Computed values

Calculations on the carbon-depositing step COH* → OH* + C* on the (110) face of molybdenum with r²SCAN+rVV10//rev-vdW-DF2 (remark: not checked against measurements) yield an energy change of the surface reaction, each species adsorbed on its own of -1.63 eV.
Calculations on the carbon-depositing step CCHC* → CHC* + C* on the (101̄5) face of ruthenium with optB88-vdW//rev-vdW-DF2 (remark: not checked against measurements) yield an energy change of the surface reaction, each species adsorbed on its own of -0.65 eV.
Calculations on the reaction O-H* + Ru(cymene)(chd) → O-Ru(chd)(cymene·H)* (Ru(cymene)(chd) = (1,3-cyclohexadiene)(p-cymene)ruthenium) on a-SiO₂ (4.1 OH/nm²) (surface cell area 1.45 nm²) with HSE06-D3(BJ)//r²SCAN+rVV10 (remark: not checked against measurements; one patch of a glass that a learned potential made; the reference surface relaxed to a lower form; the slab has a lower form) yield an energy change from isolated reactants to adsorbed products, surface annealed of -0.85 eV.